First-principles data

DFT (r2SCAN) predicts that ScTa5 (Cmmm) (at 1 GPa) has a density of 14.13 g/cm³, a mean distance to the nearest neighbour of 2.823 Å and a shortest distance from Ta to another atom of 2.796 Å.
DFT (r2SCAN) predicts that LaFeSi (P4/nmm) (+3% (100) biaxial strain) has a volume of 21.0 Å³/atom.
BLYP gives Ni7Ag2 (P-62m) (on the lattice of Ni7Cu2) a density of states within about 0.2 eV of the Fermi level of 1.541 states/eV per atom, a spin polarisation near the Fermi level of -77.24 % and a largest spin moment on one atom of 0.682 μB.
DFT-PBEsol predicts that Mg2Al2ZnS6 (C2/m) has a calculated band gap of 1.79 eV.